Calculations on the reaction Si-CH3 + HF → Si-F + CH4 of one molecule with one Si-CH3 bond in carbon-doped oxide (SiCOH) with one CH3 per Si (amorphous Si₂₂C₂₂O₃₃H₆₆ model) (at one 1.84 Å bond picked as typical, with the attacked Si bonded to 3 O and 1 C, and the leaving C to 3 H and 1 Si at angles of 110°, 111° and 113° to the bond) with PBE0-D3(BJ) on r2SCAN+rVV10 geometries (remark: the same calculation in r2SCAN+rVV10 missed its lab check on reaction energies; the glass is a bond-switching model) yield a reaction energy ΔE (from the isolated molecule and bare glass, byproduct released as gas, negative if favorable) of -1.43 eV. With r2SCAN-D4//ωB97X-D3(BJ), we obtain for the gas-phase ion-pair formation e⁻ + SeO2F2 → SeOF2⁺ + O⁻ + e⁻ (remark: not checked against measurements) a thermochemical threshold E_th(0 K) of 12.52 eV. Calculations on an O atom (bonded to 2 In and 2 Ga at 1.99 to 2.22 Å) in a-In-Ga-O (cation ratio In:Ga = 3:1) (defect-free, quenched sample 1) with r2SCAN with semicore states (remark: such values missed their lab check; a learned potential made the glass) yield a C_Q(¹⁷O) of 2.23 MHz. With RPBE//rev-vdW-DF2, we obtain for Al(N(CH₃)₂)I* dissociation to AlI* + N(CH₃)₂* on γ-TiAl(110) (Al-terminated) a transition-state energy relative to the adsorbed reactant of 0.87 eV. Calculations on the Al_In defect in cubic indium(III) oxide (on the In site with 6 O neighbours at a mean 2.19 Å, net spin 1 μB at charge +1 and 0 μB at charge 0, in a metastable form at charge 0) with HISS (remark: the carrier changes its orbital on the way; the host also self-traps holes; such barriers missed their lab check, and real ones can be far lower) yield a non-radiative hole-capture barrier by Marcus theory, starting from charge state 0 of 0.03 eV. With ωB97M-V//ωB97X-D3(BJ), we obtain for H⁺ fragment ion production via e⁻ + As₂H₄ → AsH₂AsH + H⁺ + 2e⁻ in the gas phase (parent molecule: diarsane) a thermochemical threshold E_th(0 K) of 16.48 eV. With PBE0-D3(BJ)//ωB97X-D3(BJ), we obtain for the gas-phase dissociative electron attachment e⁻ + SnF2(NH2) → SnF(NH2) + F⁻ (remark: not checked against measurements) a thermochemical threshold E_th(0 K) of -0.29 eV. Calculations on the reaction AlMe2(OiPr) → AlMe2* + OiPr* (AlMe2(OiPr) = isopropoxodimethylaluminium) on pristine TiN(100) (1.16 nm² cell) with RPBE//r2SCAN+rVV10 (remark: r2SCAN+rVV10 missed its lab check on barriers) yield a transition-state energy relative to the adsorbed state of 1.89 eV and a transition-state energy relative to the separated reactants of 1.17 eV.